Crystal  Symmetry  System  Theory  Remark  Result
Ga<sub>4</sub>Al<sub>2</sub>P<sub>3</sub>Sb<sub>3</sub>  P3m1  neutral gallium-on-aluminum antisite (Ga<sub>Al</sub>) (next to 3 P and 1 Sb), 36-atom cell, μ<sub>i</sub> = μ<sub>i</sub>(pure element)  TM  doubtful: it includes the strain energy of another functional's geometry  ΔE<sub>f</sub> 0.24 eV
Be2HgZnS4  Cm  neutral Li interstitial, 32-atom cell  HSE  -  calculated max. energy gap near E<sub>F</sub> 1.551 eV; calculated gap between the highest occupied and lowest unoccupied levels 0.657 eV; total spin magnetic moment of the cell 1 Bohr magnetons; maximum spin magnetic moment on a single atom 0.192 Bohr magnetons
Ti4CrCN4  R3m  neutral C interstitial, 40-atom cell  HSE  doubtful  total spin magnetic moment of the cell 9.273 Bohr magnetons
1T-PtSe<sub>2</sub>  P-3m1  -  r²SCAN  -  average DOS within approximately ±0.4 eV of the Fermi level 0.211 states/eV per atom